{"compound": "CHCCCHO* on Ir(100)", "method": "rev-vdW-DF2", "net Bader charge on the adsorbate [e]": -0.79, "work function change on adsorption (one adsorbate per 1.19 nm²) [eV]": -0.67, "highest harmonic wavenumber of the adsorbate [cm-1]": 3050}